| Compound | Symmetry | Method | Result |
|---|---|---|---|
| CsRbMgSe<sub>2</sub> | P-4m2 | DFT-PBEsol | frequency of the lowest Γ-point optical mode (negative values denote imaginary frequencies) 46.32 cm-1; average electronic part of the relative permittivity 4.675; orientationally averaged refractive index in the long-wavelength limit 2.162 |
| SiSn | Imm2 | DFT-PBEsol | Debye temperature from elastic constants 305.4 K |